Simulation summary

compound; case; functional; remark; result
(101)-oriented anatase TiO2 with a clean surface; "reaction ZnEt* → Zn* + Et* (further dissociation; following ZnEt2 → ZnEt* + Et*; the grafted Zn is bonded to two O of the surface), 1.16 nm² simulation cell"; rev-vdW-DF2//r²SCAN+rVV10; "not checked against measurements; a lower path may exist"; "barrier height 1.49 eV; Ea,rev 0.02 eV"
amorphous SiO2 with 4.1 F per nm²; "etch step (*O)2SiF2 + HF(g) + H2O(g) → (*O)SiF3 + *OH + H2O(g) (HF breaking the Si-O back bond, with H2O as the proton's relay; once the site has reacted with 1 HF), at the Si that starts bonded to F at 1.56, F at 1.57, O at 1.60 and O at 1.60 Å, whose 1.60 Å bond breaks, 1.45 nm² cell"; rev-vdW-DF2//r²SCAN+rVV10; "r2SCAN+rVV10 missed its lab check on barriers; a barrierless path may exist; a higher saddle may lie on the way; one patch of a glass that a learned potential made; one site of one small amorphous model; the saddle covers only a later part of the step; the surface is metastable, as it has a lower form"; "activation energy Ea with respect to the adsorbed reactant state 0.16 eV; transition-state energy minus the sum of the isolated reactant energies -0.75 eV; effective barrier (largest energy rise from an earlier to a later state along the pathway, including desorption) 0.51 eV"
Ge(001)-(2×1) with all other surface sites capped by H; reaction Si2Cl6(g) → Si2Cl5* + Cl* (dissociative adsorption) at the two atoms of one dimer (bare Ge and bare Ge), 2.56 nm² simulation cell; HSE06-D3(BJ)//r²SCAN+rVV10 with a ωB97M-V cluster correction; "r2SCAN+rVV10 missed its lab check on barriers; a barrierless path may exist"; "energy barrier measured from the adsorbed state 0.52 eV; ΔE‡ measured from the infinitely separated reactants -0.20 eV; Ea,rev 1.92 eV; energetic span of the reaction path (largest rise from any state to a later one) 0.52 eV"
amorphous Si3N4 surface terminated with 4.3 NH2 and 4.3 NH per nm²; etch step (*N)2(*NH)Si(NH2) + HF(g) → (*N)2SiF(NH2)···*NH2 (HF adding across the Si-N back bond (to *NH), with a neighbouring group of the surface as the proton's relay), at the Si coordinated before reaction to four N (1.71, 1.71, 1.81, 1.85 Å), 1.16 nm² cell; rev-vdW-DF2//r²SCAN+rVV10; "r2SCAN+rVV10 missed its lab check on barriers; a higher saddle may lie on the way; its edge-sharing tetrahedra may be unusually reactive; one patch of a glass that a learned potential made; one site of one small amorphous model; the saddle covers only a later part of the step; the surface is metastable, as it has a lower form"; activation energy Ea with respect to the adsorbed reactant state 1.47 eV
LiF(100) facet; ligand transfer F* + HBr → Br* + HF, which hands Br to a top Li atom (originally bonded to 5 F), in-plane supercell area: 1.18 nm2; r²SCAN+rVV10; "this method missed its lab check on barriers; a lower path may exist; the saddle may be that of another motion"; "energy barrier from the adsorbed state 0.78 eV; relative energy of the transition state, with the separated reactants as zero 0.46 eV; reverse barrier from the adsorbed products 0.54 eV"
bare Si(100), with buckled dimers (p(2×2)); "reaction MoO2Cl* → MoO2* + Cl* (further dissociation; following MoO2Cl2 → MoO2Cl* + Cl*; the grafted Mo is bonded to one Si of the surface), 1.18 nm² cell"; r²SCAN+rVV10; "not checked against measurements; a lower path may exist; a spin crossing wasn't calculated; its electronic state is in doubt; other bonds change too; the products lie above the transition state; the saddle covers only part of the step"; forward barrier from the beginning of the reaction path 0.98 eV
bare AlN(0001) with a (2×2) Al adatom reconstruction; "reaction PH3(g) → PH2* + H* (dissociative adsorption; PH2 goes to the Al rest atom and H to the Al adatom) at an adatom and the nearest rest atom (bare Al and bare Al), computational cell spanning 1.00 nm^2"; rev-vdW-DF2//r²SCAN+rVV10; "r2SCAN+rVV10 missed its lab check on barriers; a lower path may exist; one fragment hasn't reached its own site"; "reaction barrier with respect to the adsorbed initial state 0.61 eV; energy of the activated complex with the isolated reactants taken as zero -0.68 eV"
wurtzite-structured ZnO(10-10) with no adsorbates; "reaction InMe2* → InMe* + Me* (further dissociation; following InMe3 → InMe2* + Me*; the grafted In is bonded to two O of the surface), 1.34 nm² simulation cell"; RPBE//r²SCAN+rVV10; not checked against measurements; barrier height 0.36 eV
bare 4H-SiC(11-20); etch step Cl2(g) → 2 Cl (each on 1 Si) (Cl2 breaking its Cl-Cl bond), 1.07 nm² cell; HSE06-D3(BJ)//r²SCAN+rVV10; "not checked against measurements; a spin crossing wasn't calculated; the path was followed in a higher electronic state; the saddle may be that of another motion"; "energy barrier from the adsorbed state 0.06 eV; relative energy of the transition state, with the separated reactants as zero -0.54 eV; reverse reaction barrier 3.73 eV"
Ge(001)-(2×1) with all other surface sites capped by H; "reaction SiH3Cl(g) → SiH2Cl* + H* (dissociative adsorption; SiH2Cl goes to the Ge atom and H to the Sn atom) at the two atoms of one dimer (bare Ge and bare Sn), 2.56 nm² simulation cell"; HSE06-D3(BJ)//r²SCAN+rVV10; r2SCAN+rVV10 missed its lab check on barriers; "energy barrier measured from the adsorbed state 0.91 eV; ΔE‡ measured from the infinitely separated reactants 0.32 eV; Ea,rev 1.84 eV; energetic span of the reaction path (largest rise from any state to a later one) 0.91 eV"
fluorinated β-Ga2O3(010) with 11.6 F/nm²; ligand transfer F* + SiBr(CH3)3 → Br* + SiF(CH3)3, which hands Br to a top Ga atom (originally bonded to 3 F and 2 O), in-plane supercell area: 1.37 nm2; RPBE//r²SCAN+rVV10; "r2SCAN+rVV10 missed its lab check on barriers; the surface is metastable, as it has a lower form"; "energy barrier from the adsorbed state 0.45 eV; relative energy of the transition state, with the separated reactants as zero 0.65 eV; reverse barrier from the adsorbed products 0.78 eV"
rutile SnO2(110), hydroxylated with 4.7 terminal OH/nm² and 4.7 bridging OH/nm²; "reaction O-H* + Si2Cl6 → O-Si(SiCl3)Cl2* + HCl (first ligand exchange; SiCl3 = trichlorosilyl), 1.29 nm² simulation cell"; ωB97M-V//r²SCAN+rVV10; "r2SCAN+rVV10 missed its lab check on barriers; a barrierless path may exist; sensitive to the slab's thickness"; "energy barrier measured from the adsorbed state 0.32 eV; ΔE‡ measured from the infinitely separated reactants -0.25 eV; reverse barrier from the adsorbed products 0.62 eV; overall reaction barrier, maximum energy rise from any state to a subsequent state, including product desorption 0.32 eV"
Si0.5Ge0.5(100), with OH on each dimer's Si and H on its Ge, on alternate sides of the row; reaction O-H* + TiCl4 → O-TiCl3* + HCl (first ligand exchange), 1.22 nm² simulation cell; RPBE//r²SCAN+rVV10; "r2SCAN+rVV10 missed its lab check on barriers; one random arrangement of the alloy"; "energy barrier measured from the adsorbed state 0.45 eV; ΔE‡ measured from the infinitely separated reactants 0.79 eV; reverse barrier from the adsorbed products 0.41 eV; overall reaction barrier, maximum energy rise from any state to a subsequent state, including product desorption 0.79 eV"
amorphous-phase Nb2O5; reaction Nb-O + CH3OH → Nb-OCH3 + H-O of one molecule with one Nb-O bond, at the bond site of the lowest-energy saddle point identified; PBE0-D3(BJ) on r²SCAN+rVV10 geometries; "barely checked against measurements; a learned potential made the glass; probably about 0.2 eV too low, to judge by coupled cluster on molecules; the search is unsure in glasses with a metal; the attacked bond doesn't fully break"; barrier to reaction from the molecule's energetically most favourable state beside the bond 0.22 eV
monoclinic HfO2(-111) bearing 2.3 terminal OH and 2.3 bridging OH per nm² (hydroxylated); "reaction O-GaMe2* + H2O → O-GaMe(OH)* + CH4 (co-reactant's ligand exchange; following O-H* + GaMe3 → O-GaMe2* + CH4; the grafted Ga is bonded to one O and one OH of the surface), computational cell spanning 1.31 nm^2"; HSE06-D3(BJ)//r²SCAN+rVV10; "r2SCAN+rVV10 missed its lab check on barriers; a higher saddle may lie on the way; the barrier may be largely the molecule's release from another site"; "reaction barrier with respect to the adsorbed initial state 1.30 eV; energy of the activated complex with the isolated reactants taken as zero -0.03 eV; reverse barrier from the adsorbed products 1.86 eV"
uncovered monoclinic ZrO2 (001); "etch step *OH + *OH → *O + H2O(g) (H2O forming from OH and a neighbouring OH; once the site has reacted with 2 HBr), in-plane supercell area: 1.07 nm2"; r²SCAN+rVV10; "not checked against measurements; a higher saddle may lie on the way; the initial surface may have a lower form; the saddle covers only a later part of the step; the surface is metastable, as it has a lower form"; "barrier height measured from the initial state of the reaction path 0.24 eV; overall activation energy with desorption included, taken as the largest climb from any state to a later one 1.53 eV"
hydroxylated α-Al2O3(0001) with 15.3 bridging OH per nm²; "reaction O-H* + O-La(OH)2* → (O)2La(OH)* + H2O (condensation; following O-H* + LaCp3 → O-La(C5H5)2* + CpH and then O-La(C5H5)2* + H2O → O-La(C5H5)(OH)* + CpH and then O-La(C5H5)(OH)* + H2O → O-La(OH)2* + CpH; the grafted La is bonded to one O and two OH of the surface), computational cell spanning 1.37 nm^2"; HSE06-D3(BJ)//r²SCAN+rVV10; not checked against measurements; "activation energy Ea 0.61 eV; reverse barrier from the adsorbed products 0.09 eV; effective barrier with desorption included (largest climb from any state to a later one along the reaction path) 1.53 eV"
amorphous Hf2Si2O5N2; reaction Si-O + H2 → Si-H + H-O of one molecule with one Si-O bond, at the bond with the lowest transition state found; r²SCAN+rVV10; "barely checked against measurements; a learned potential made the glass; probably about 0.2 eV too low, to judge by coupled cluster on molecules; the search is unsure in glasses with a metal; the attacked bond doesn't fully break; a higher saddle may lie on the way; includes the molecule's move from another atom, where it may react more easily"; barrier to reaction from the molecule's energetically most favourable state beside the bond 0.79 eV
uncovered Au(111) surface; reaction NH3 → NH2* + H* (dissociative adsorption), 1.16 nm² simulation cell; RPBE//r²SCAN+rVV10; r2SCAN+rVV10 missed its lab check on barriers; "energy barrier measured from the adsorbed state 2.27 eV; ΔE‡ measured from the infinitely separated reactants 2.19 eV; Ea,rev 0.30 eV"